Computed values

Calculations on a free-standing (111) slab, 1.86 nm thick, of cubic Cu (Fm-3m) (9 atomic layers, 300 K, current along [1-21]) with RPBE on rescaled r2SCAN geometries (remark: not checked against measurements) yield a Sharvin conductance per unit width with E_F shifted by -0.2 eV of 25.3 G₀/nm, a Sharvin conductance per unit width with E_F shifted by -0.1 eV of 25.6 G₀/nm, a Sharvin conductance per unit width with E_F shifted by +0.1 eV of 26.0 G₀/nm and a Sharvin conductance per unit width with E_F shifted by +0.2 eV of 26.2 G₀/nm.
With scalar-relativistic Hartree-Fock, we obtain for the isolated neutral Ga–Hg diatomic system (lowest electronic state found, relative to the separate atoms) (remark: not checked against measurements) an E_int at R = 0.35 Å of 8598.1 eV, an E_int at R = 0.4 Å of 5897.4 eV, an E_int at R = 0.45 Å of 4171.4 eV, an E_int at R = 0.5 Å of 2993.2 eV, an E_int at R = 0.6 Å of 1572.8 eV and an E_int at R = 0.7 Å of 881.5 eV.
Calculations on the reaction Rh(acac)(CO)2* → Rh(CO)2* + acac* on Rh(111) precovered with 5.7 NH per nm² (1.57 nm² cell, acac: acetylacetonate) with rev-vdW-DF2 (remark: this method missed its lab check on clean surfaces' barriers; DFT didn't follow the whole path) yield an activation energy from the adsorbed reactant of 1.75 eV, an energy of the activated complex relative to the reactant in the gas phase of -0.67 eV and a ΔΔE_TS (covered − clean, each vs. gas phase) of 1.64 eV.
With r2SCAN-D4//ωB97X-D3(BJ), we obtain for the insertion SiHCl3(g) + SiH2(g) → SiH2ClSiHCl2(g) (remark: the same calculation in ωB97M-V missed its lab check on activation energies) an enthalpy of the singlet transition state relative to the separated reactants at 298 K of -41.1 kJ mol⁻¹.
With r2SCAN meta-GGA, we obtain for a free-standing (110) slab, 0.34 nm thick, of cubic PtAl (P2_13) (6 atomic layers, both faces Al-terminated and cut 0.65 Å above the next Al/Pt layer) a relaxed interlayer distance between layers 1 and 2 from the top of 0.799 Å, a relaxed interlayer distance between layers 2 and 3 from the top of 0.734 Å and a relaxed interlayer distance between layers 3 and 4 from the top (negative because their order is reversed) of -0.155 Å.
With HSE06 hybrid DFT, we obtain for a regular As-As bond near the interface of Al2O3 on As-terminated In0.5Ga0.5As(001) (1.2 Å into the In0.5Ga0.5As from interface 1, the upper As-terminated (001) face of In0.5Ga0.5As against Al2O3, at a site bonded to 1 As + 1 Ga + 1 In) (remark: one site in one model) a net spin magnetic moment in charge state 0 of 0.00 μB and a nearest As–As spacing across the vacancy for q = 0 of 2.52 Å.
Calculations on the band of the C-C stretch of CH bonded to two C and Ru (the higher in wavenumber of 2 such; 2 modes per cell) at the reacting site after the step O-H* + RuCp2 → O-Ru(C5H5)* + CpH on α-cristobalite SiO2(101) surface with 4.9 single silanol groups per nm² (1.6 nm² cell) with rev-vdW-DF2 (remark: the product may have lower forms) yield an average length of the stretching bonds of 1.442 Å.
Calculations on the reaction [C4H7O]* + Hf(NMe2)4 → NMe2* + [C4H7O]Hf(NMe2)3* (Hf(NMe2)4 = tetrakis(dimethylamido)hafnium) at a full inhibitor layer of butanal (bound by butanal → C4H7O* + ½ H2; 5.6 per nm²), less one molecule per cell, on bare TiN(100) surface (1.78 nm² cell) with rev-vdW-DF2//r2SCAN+rVV10 (remark: not checked against measurements) yield a reaction energy from the separated reactants to the adsorbed products of 1.04 eV.
Calculations on W on Cu's site in amorphous Cu50Ta50 (mean over sites) with r2SCAN meta-GGA (remark: not checked against measurements; a learned potential made the glass; only 2 sites gave a value) yield an E_f of the substitutional defect relative to bulk W and bulk Cu of 0.72 eV.
Calculations on the gas-phase dissociative ionization e⁻ + ZnMe(CH2SiMe3) → Zn(CH2SiMe3)⁺ + CH3 + 2 e⁻ with ωB97M-V//ωB97X-D3(BJ) (remark: not checked against measurements) yield a thermochemical threshold at 0 K of 10.07 eV.
Calculations on the Si-terminated NiSi2(111) surface with one Si atom at 3.0 Å depth replaced by B with BEEF-vdW on rescaled rev-vdW-DF2 geometries (remark: the same calculation in rev-vdW-DF2 missed its lab check on pure metals) yield a formation energy of substitutional B at the Si site relative to BH3(g) − 3/2 H2(g) and Si(s) of 0.65 eV and an energy change on moving the impurity to this site from an equivalent site 4.6 Å below the surface of 0.01 eV.
With GGA-PBEsol, we obtain for (Ga, Sb) co-doped TiO2 in the α-PbO2 structure (4 Ga and 4 Sb on Ti sites per 8 f.u.) (lowest arrangement found, stress-free) (remark: the same calculation in r2SCAN+rVV10 missed its lab check; these methods wrongly put other TiO2 phases below rutile; the α-PbO2-type cell's phonons weren't tested) an E − E_rutile of 38.9 meV per formula unit.